| crystal | space group | system | method | lattice parameter a [angstrom] | lattice parameter b [angstrom] | lattice constant c [angstrom] | crystallographic density D_x [g/cm³] | avg. NN distance r_NN [angstrom] | shortest W nearest-neighbour distance [angstrom] |
|---|---|---|---|---|---|---|---|---|---|
| ordered Ta₀.₅Nb₀.₅W | P2/m, No. 10 | +2% biaxial strain in the (001) plane | PBEsol | 2.842 | 4.613 | 5.213 | 15.85 | 2.730 | 2.726 |